First-principles data

crystal	symmetry	functional	G [GPa]	Young's modulus [GPa]
Ni9 Pr1 Si2	I41/amd	r2SCAN meta-GGA	84	220
IrCd4	Im-3m	r2SCAN meta-GGA	33	87
La17Cu6CmO36	C2/m	r²SCAN+U	53	141
HfCl2 (hafnium(II) chloride)	R3m	r²SCAN+rVV10	28	69
Ca1 Mn1 Nb1 O6 Y1	Pc	r2SCAN meta-GGA	68	178
tsumgallite (gallium oxide hydroxide)	-	r²SCAN+rVV10	85	214
Be3 Nb1 Rh4	P4/mmm	r2SCAN meta-GGA	98	256
O6 Rb1 Ru2	P63/mcm	r2SCAN meta-GGA	22	59
O15 Se8	C2	r2SCAN meta-GGA	13	33
Ba3 Fe2 O8 Ti1	P4/mmm	r²SCAN+U	79	199
NaBiTeSe	R3m	r²SCAN+rVV10	21	53
N8 Th1 Y7	P4/mmm	r2SCAN meta-GGA	120	292
Y2FeSbO7	Imma	r²SCAN+U	103	260
Cu5 F2 Li1 Na4 O6	P21/m	r2SCAN meta-GGA	30	75
Ge5 N8 Sr2	Cc	DFT (PBEsol)	62	160
Hg(OH)F	P212121	r²SCAN+rVV10	13	35